Calculated properties

| formula | symmetry | case | theory | remark | result |
|---|---|---|---|---|---|
| W3Mo3Ni2 | P4mm | +1.5% shear strain between [001] and [110] | DFT (r2SCAN) | - | D(E) averaged from about 0.2 eV below to about 0.2 eV above EF 0.766 states/eV per atom; strain-induced change in total energy 1.477 meV per atom; τ 2.200 GPa |
| V3Cr3Ge2 | Pmm2 | [010], [001] shear strain component = +1.5% | SOGGA | - | D(E) averaged from about 0.2 eV below to about 0.2 eV above EF 0.482 states/eV per atom |
| UHg2 | P6/mmm | (0001) biaxial strain, ε = +1.2% | PBEsol+SOC | - | D(E) averaged from about 0.2 eV below to about 0.2 eV above EF 1.605 states/eV per atom; maximum spin magnetic moment on a single atom 2.705 μB; largest orbital moment magnitude on any atom 1.945 μB |
| Mn2IrCo2PdGa2 | P-4m2 | - | TASK | - | D(E) averaged from about 0.2 eV below to about 0.2 eV above EF 0.426 states/eV per atom; spin polarization near the Fermi level -22.88 %; maximum spin magnetic moment on a single atom 3.817 μB |
| Pt4SiGe3 | R3m | using the Sn4SiGe3 cell parameters | hybrid DFT (HSE06) | doubtful: a control may not isolate what it is meant to, or may not be quite as described | D(E) averaged from about 0.2 eV below to about 0.2 eV above EF 0.209 states/eV per atom |
| Ni5In3 | Cmmm | (010) biaxial strain, ε = +0.8% | HSEsol | doubtful: the k-mesh, or the interpolation on it, may be too coarse | D(E) averaged from about 0.2 eV below to about 0.2 eV above EF 0.407 states/eV per atom |
| Hf4Co2Cu | R-3m | +1.2% axial strain in the [0001] direction | DFT (r2SCAN) | - | D(E) averaged from about 0.2 eV below to about 0.2 eV above EF 0.881 states/eV per atom; strain-induced change in total energy 0.765 meV per atom; uniaxial stress σ (positive in tension) 1.155 GPa |
| Ni3AgCu4 | P2/m | - | DFT (r2SCAN) | - | D(E) averaged from about 0.2 eV below to about 0.2 eV above EF 0.623 states/eV per atom; spin polarization near the Fermi level -35.42 %; maximum spin magnetic moment on a single atom 0.354 μB |
| Ti3Ta2AlC2 | P3m1 | - | DFT (PBEsol) | - | D(E) averaged from about 0.2 eV below to about 0.2 eV above EF 0.668 states/eV per atom |
| MoP | P-6m2 | (11-20) biaxial strain, ε = +1% | MS1 | - | D(E) averaged from about 0.2 eV below to about 0.2 eV above EF 0.373 states/eV per atom; average band velocity magnitude at EF 6.403 10⁵ m/s; strain-induced change in total energy 4.081 meV per atom; mean biaxial stress (tension positive) 4.749 GPa |
| Cu | - | +3% axial strain in the [001] direction | DFT (r2SCAN) | - | D(E) averaged from about 0.2 eV below to about 0.2 eV above EF 0.284 states/eV per atom; average band velocity magnitude at EF 11.49 10⁵ m/s; strain-induced change in total energy 2.935 meV per atom; uniaxial stress σ (positive in tension) 2.740 GPa |
| Ag5Au2 | I4/mmm | (100) biaxial strain, ε = +2% | MS-B86bl | doubtful: the k-mesh, or the interpolation on it, may be too coarse | D(E) averaged from about 0.2 eV below to about 0.2 eV above EF 0.249 states/eV per atom |
| Mn2Fe2PtNi3 | I4mm | - | DFT (r2SCAN) | doubtful: it relaxed to a cell whose proportions differ from the given one's by over 8% | D(E) averaged from about 0.2 eV below to about 0.2 eV above EF 0.621 states/eV per atom; spin polarization near the Fermi level -56.82 %; isotropic shear modulus μ (Hill approximation) 71.49 GPa; isotropic Young's modulus in the Voigt–Reuss–Hill (VRH) scheme 187.8 GPa; stiffness matrix element C11 222.4 GPa; stiffness matrix element C12 112.9 GPa |
| YZr2Ge4 | Immm | - | DFT (PBEsol) | - | D(E) averaged from about 0.2 eV below to about 0.2 eV above EF 0.444 states/eV per atom |
| Nb3TeSe | Cmcm | - | rev-vdW-DF2 | doubtful | D(E) averaged from about 0.2 eV below to about 0.2 eV above EF 0.518 states/eV per atom |
| δ′-Ti2N | - | +1.2% axial strain in the [001] direction | rSCAN | - | D(E) averaged from about 0.2 eV below to about 0.2 eV above EF 0.413 states/eV per atom |